TiN(001)–amorphous HfO₂–TiN(001) junction with O added at an areal density of 5.2 nm⁻², N atom (bonded to 5 Ti at 2.08 to 2.13 Å; 3.2 Å from the defect's centre; in the electrode's outer plane) at Cl on O's site (2.3 Å into the amorphous HfO2 from the electrode's outer plane) in a stack by r2SCAN meta-GGA (remark: one small model of the interface; the stack has a lower, rebuilt form) → Bader charge of N (ground state) -1.70 e
a 2-atom Ti cluster on Al(111), lowest form found, unreacted with the surface by DFT (PBEsol) (remark: the same calculation in r2SCAN+rVV10 missed its lab check) → binding energy per atom against isolated adatoms (positive if bound) 0.70 eV, energy to detach one atom as an isolated adatom 1.39 eV, energy per atom relative to the bulk metal 1.42 eV, binding energy per atom against free atoms (positive if bound) 4.41 eV
a 4-atom Ir cluster on bare α-MoO3(010), unreacted with the surface by r2SCAN+rVV10 (remark: this method missed its lab check; an atom lies within the surface; rests on an intact structure that is metastable against reacting with the surface) → energy of the heaped or upright form less the flat-lying form 0.01 eV
amorphous InGaZnO₄ with a low mass density of 4.75 g cm⁻³, Zn atom (neighbours O at 1.91, 1.96, 1.99 and 2.05 Å; nearest metal Ga at 3.03 Å; 5.43 Å from the defect) at an O vacancy (charge +1; the missing O was bonded to 2 In and 1 Zn; nearest metals In at 2.1 Å, Zn at 2.5 Å, In at 2.5 Å, Ga at 3.1 Å and Ga at 3.6 Å) by HSE06 on r2SCAN geometries (remark: not checked against measurements; a learned potential made the glass; the isotropic part lacks core polarization; this form is never the stable one in HSE06) → isotropic ⁶⁷Zn hyperfine coupling 10.2 MHz, principal ⁶⁷Zn hyperfine value (smallest in size) 9.6 MHz, principal ⁶⁷Zn hyperfine value (middle in size) 9.8 MHz, principal ⁶⁷Zn hyperfine value (largest in size) 11.3 MHz
Si(111) with one H on each top Si atom, etch step (*Si)GeH3 + HF(g) → *SiH + GeH3F(g) (HF breaking the last Ge-Si back bond), 1.15 nm² surface cell by transition-state theory on ωB97M-V//r2SCAN+rVV10 (remark: r2SCAN+rVV10 missed its lab check on barriers) → log10 of the rate of crossing the barrier in s⁻¹ (from the gas at 1 Torr, per free site, 25 °C) -28.5, log10 of the rate of crossing the barrier in s⁻¹ (from the gas at 1 Torr, per free site, 250 °C) -15.0, log10 of the rate of crossing the barrier in s⁻¹ (from the gas at 1 Torr, per free site, 600 °C) -7.7, log10 of the rate constant of crossing the barrier in s⁻¹ (from the adsorbed state, 25 °C) -21.4
the gas-phase abstraction RuF5 + H → RuF4 + HF by ωB97M-V//ωB97X-D3(BJ) (remark: this method missed its lab check on activation energies) → activation enthalpy at 298 K (from separated reactants, quintet path) -28.9 kJ/mol
Te-doped polar orthorhombic HfO₂ (Pca2₁) with Te on 12.5% of cation sites, σ = 0, Hf₂₈Te₄O₆₄ SQS (one configuration), monodomain, direction 1 = longest axis, direction 3 = +P defined from the fluorite structure by r2SCAN+rVV10 (remark: functionals disagree widely) → clamped-ion piezoelectric constant e33 0.63 C/m², internal-strain part of the piezoelectric constant e33 -1.41 C/m²
Cu1 Ni1 Sb2 (P3̄m1, trigonal), at the r2SCAN equilibrium geometry by r2SCAN meta-GGA → mean Fermi velocity 9.19 ×10⁵ m/s
Cl loss from adsorbed MoO(NH)Cl₄ to give MoO(NH)Cl₃* and Cl* on β-Mo₂N(001) with Mo/N termination by r2SCAN+rVV10//rev-vdW-DF2 (remark: this method puts whole depositions too far uphill) → reaction energy (each species adsorbed separately) -2.56 eV
wurtzite GaN with La on 8.33% of the cation sites, (0001) film at -1% biaxial strain, one quasi-random Ga44La4N48 cell by r2SCAN meta-GGA (remark: the same calculation in r2SCAN+rVV10 missed its lab check) → optical permittivity perpendicular to c 5.74, optical permittivity along c 5.95
near-interface oxygen vacancy in a-ZrO₂/a-Al₂O₃, 5.2 Å deep in the a-Al₂O₃ layer measured from interface 2, bonded to 3 Al by HSE06 hybrid DFT (remark: one site in one model; a metastable level; a lower structure may be missing; this method missed its lab check) → transition level above valence band of amorphous ZrO2 (+2/+1) 4.09 eV, transition level below conduction band of amorphous ZrO2 (+2/+1) 0.97 eV, transition level above valence band of amorphous Al2O3 (+2/+1) 3.87 eV, transition level below conduction band of amorphous Al2O3 (+2/+1) 1.57 eV
CCHCHCHCO adsorbed on the Rh(111) surface by optB88-vdW//rev-vdW-DF2 (remark: the same calculation in rev-vdW-DF2 missed its lab check) → formation energy (against CH4(g), H2O(g) and H2(g)) 5.11 eV